First-principles data

With MACE-MPA-0 (machine-learned potential), we obtain for NbTaLuYO<sub>8</sub> (No. 3) (remark: without LO-TO splitting) a maximum zone-center phonon frequency (no LO-TO splitting) of 773 1/cm. With PBE+D3(BJ), we obtain for LuLaO<sub>3</sub> (No. 156) (remark: without LO-TO splitting) a maximum zone-center phonon frequency (no LO-TO splitting) of 515 1/cm. With PET-OMAD-S+D3(BJ) (machine-learned potential), we obtain for cuprite Cu<sub>2</sub>O ((001) in-plane biaxial strain of +3%) (remark: without LO-TO splitting) a maximum zone-center phonon frequency (no LO-TO splitting) of 696 1/cm. In experiments on unstrained Cu2O (Pn-3m), the highest zone-centre phonon is 79 meV, or 637 cm⁻¹ (Γ4- (Γ15-) mode). Calculations on Al<sub>4</sub>PSbAs<sub>2</sub> (No. 82) ((001) in-plane biaxial strain of +1.6%) with GGA-PBEsol (remark: without LO-TO splitting) yield a maximum zone-center phonon frequency (no LO-TO splitting) of 381 1/cm. With SevenNet-0 (machine-learned potential), we obtain for NiPtPd<sub>2</sub>Si<sub>4</sub> (No. 6) (remark: without LO-TO splitting) a maximum zone-center phonon frequency (no LO-TO splitting) of 341 1/cm. Calculations on Si2CO6 (C2) with MACE-MPA-0 (machine-learned potential) (remark: without LO-TO splitting) yield a maximum zone-center phonon frequency (no LO-TO splitting) of 1142 1/cm. With DFT-LDA, we obtain for AlBiO<sub>2</sub>Te (No. 107) (remark: without LO-TO splitting) a maximum zone-center phonon frequency (no LO-TO splitting) of 623 1/cm. Calculations on TiHfPb<sub>2</sub>O<sub>6</sub> (No. 25) with GGA-PBEsol (remark: without LO-TO splitting) yield a maximum zone-center phonon frequency (no LO-TO splitting) of 725 1/cm. With SevenNet-0 (machine-learned potential), we obtain for Cd<sub>3</sub>Mg<sub>5</sub>S<sub>8</sub> (No. 81) (remark: without LO-TO splitting) a maximum zone-center phonon frequency (no LO-TO splitting) of 343 1/cm. With MACE-MPA-0 (machine-learned potential), we obtain for SnPtAgLi (No. 216) (remark: without LO-TO splitting) a maximum zone-center phonon frequency (no LO-TO splitting) of 291 1/cm. With GGA-PBEsol, we obtain for a sheet of WSe2 (remark: without LO-TO splitting) a maximum zone-center phonon frequency (no LO-TO splitting) of 309 1/cm. With SevenNet-0+D3(BJ) (machine-learned potential), we obtain for RbKSn2O3 (R-3m) (+0.5% biaxial strain in the (0001) plane) (remark: without LO-TO splitting) a maximum zone-center phonon frequency (no LO-TO splitting) of 603 1/cm.